First-principles data

- Al2Sc2S2F7 (I4/mmm, No. 139), (110)-oriented surface: DFT-r2SCAN work function 4.55 eV